Simulation summary

When an atomically thin sheet of PtSTe is calculated with DFT-r2SCAN (remark: doubtful), the hole effective mass mh* harmonically averaged over directions is 1.024 m_0.